formula, space group, method, remark, highest optical phonon frequency at Γ [cm⁻¹]
GaSc6N7, Immm, SevenNet-0+D3(BJ) (machine-learned potential), without LO-TO splitting, 686